Calculated properties

Q: What does PET-OMat-S (machine-learned potential) give for orthorhombic ordered Sn0.375Ge0.375Si0.25 (Pmm2, no. 25)?
A: The E_form is 0.11 eV per atom.

Task: estimate the MS-B86bl result for cubic CoV (Pm-3m, no. 221).
Answer: E_form -0.23 eV per atom